Calculated properties

When FHgNaO₄S [C2/c] is calculated with DFT-r2SCAN, the energy spacing of the two uppermost valence bands is 0.16 eV.
When CuY₂ [C2/m] is calculated with DFT-r2SCAN, the Cu–Cu nearest-neighbor distance is 2.67 Å and the nearest-neighbour Y–Cu distance is 2.86 Å.
When AlFe₃Ge [R3̄m] is calculated with DFT-r2SCAN, the mean net atomic charge of Fe from Bader analysis is -0.42 e, the mean net atomic charge of Al from Bader analysis is 1.45 e and the mean net atomic charge of Ge from Bader analysis is -0.20 e.
We ran r2SCAN+rVV10 on Rb2SnSe2S [P-1] and found that its m_e* (DOS) is 0.43 m_e, its 300 K effective density of conduction-band states N_C is 7.1e+18 cm⁻³, its spacing of the two lowest CBs is 0.35 eV, its hole mass is 3.5 m_e, its hole DOS mass m_dh is 4.9 m_e and its VB effective density of states at room temperature is 2.7e+20 cm⁻³.
When CeHf₃O₈ [P1] is calculated with DFT-r2SCAN, the Ce 5d electron count per atom (filled states) is 1.4, the occupied Ce 5d band centre relative to the VBM is -3.16 eV, the Ce 4f electron count per atom (filled states) is 0.9, the occupied Ce 4f band centre relative to the VBM is -1.44 eV, the Hf 5d electron count per atom (filled states) is 1.6 and the occupied Hf 5d band centre relative to the VBM is -3.24 eV.
When PtCu2Zn8 [Imm2] is calculated with DFT-r2SCAN, the L* value is 83, the CIELAB a* is -1, the CIELAB b* is 0.00 and the C* is 1.
We ran DFT-r2SCAN on CrGaRh₂ [Fm3̄m] and found that its R at λ = 450 nm is 52 %, its R at λ = 550 nm is 55 %, its R at λ = 633 nm is 61 % and its R at λ = 650 nm is 62 %.
When Ni₃PY₂ [Fmmm] is calculated with DFT-r2SCAN, the nearest-neighbour Ni–P distance is 2.21 Å and the nearest-neighbour Y–Ni distance is 2.93 Å.
We ran DFT-r2SCAN on CPuRe₂Si [Cmcm] and found that its formation energy per atom is -0.42 eV atom⁻¹.
We ran DFT-r2SCAN on AlGa₄Pd [I4/mcm] and found that its imaginary dielectric function ε_2 (interband only) at 3 eV is 18 and its imaginary dielectric function ε_2 (interband only) at 5 eV is 5.7.
We ran DFT-r2SCAN on Co₂PdZr₈ [C2/m] and found that its imaginary dielectric function ε_2 (interband only) at 0.5 eV is 69, its imaginary dielectric function ε_2 (interband only) at 0.75 eV is 56, its imaginary dielectric function ε_2 (interband only) at 1 eV is 45, its imaginary dielectric function ε_2 (interband only) at 1.25 eV is 39, its imaginary dielectric function ε_2 (interband only) at 1.5 eV is 32 and its imaginary dielectric function ε_2 (interband only) at 2 eV is 22.
We ran DFT-r2SCAN on Rh₄SbSc₃ [R3̄m] and found that its real part of the relative permittivity at 633 nm is 6.0 and its dielectric loss factor ε″ at 633 nm wavelength is 14.